## GeN in P2$_{1}$/m
r²SCAN results
atomic volume: 14 Å³ per atom

## AlLiTe$_{2}$ in Pna2$_{1}$
HSE06 results
atomic volume: 30 Å³ per atom

## Ag$_{3}$As$_{2}$ in P$\bar{3}$m1
r2SCAN+rVV10 results
atomic volume: 20 Å³ per atom

## TiHfSbSe$_{6}$ in C2/m
r2SCAN+rVV10 results
atomic volume: 25 Å³ per atom

## Fe$_{10}$ThGe$_{2}$ in Immm
r²SCAN results
atomic volume: 14 Å³ per atom

## Ga$_{2}$Mg$_{2}$O$_{5}$ in Imma, without spin polarization
r²SCAN results
atomic volume: 10 Å³ per atom

## VSr$_{2}$O$_{4}$F in P2$_{1}$/c
r2SCAN+rVV10 results
atomic volume: 15 Å³ per atom

## Ca3La12Ni5N15 in P2
r²SCAN results
atomic volume: 17 Å³ per atom

## CuCo$_{2}$Ti$_{8}$C$_{8}$ in I4/mmm
r²SCAN results
atomic volume: 10 Å³ per atom

## HfZnO$_{3}$ in Pc
r²SCAN results
atomic volume: 11 Å³ per atom

## GaZn$_{3}$N$_{3}$ in R3m
r²SCAN results
atomic volume: 12 Å³ per atom

## W$_{3}$Ti$_{2}$B$_{6}$ in I4$_{1}$md
r²SCAN results
atomic volume: 10 Å³ per atom